With HSE06 + spin-orbit coupling, we obtain for electrons in CaAl2Si2-type BaCd2As2 (P-3m1) a thermopower at 900 K for a doping level of 1e+18 cm⁻³ of -491 uV/K, a thermopower at 900 K for a doping level of 1e+19 cm⁻³ of -303 uV/K and a thermopower at 900 K for a doping level of 1e+20 cm⁻³ of -136 uV/K. Calculations on IrCrO4 (P2/c, no. 13) with r2SCAN+U yield an Ir quadrupolar coupling constant CQ (absolute value) of 296 MHz and a highest pure quadrupole resonance frequency of iridium of 154 MHz.